r2SCAN+rVV10 run on SiO2(101) (α-cristobalite, 4.9 single silanols/nm²), band of the C-C stretch of CH bonded to two C and Hf (the higher in wavenumber of 2 such; 2 modes per cell) at the reacting site after the step O-Hf(C5H5)(NMe2)(OH)* + H2O → O-Hf(C5H5)(OH)2* + HNMe2 (earlier: HfCp(NMe2)3 binds at O-H and loses NMe2 as HNMe2, then H2O replaces the grafted group's NMe2 with OH, releasing HNMe2), 1.6 nm² cell (remark: not checked against measurements; the product may have lower forms) finished: infrared intensity (per cell, field normal to the surface) = 0.0 km/mol